Calculated properties

With r²SCAN+U, we obtain for LaCrF6 [Fm-3m] a theoretical density of 3.32 g/cm³.
Calculations on CaTa2N4 [Cmcm] with DFT-r2SCAN yield a theoretical density of 9.14 g/cm³.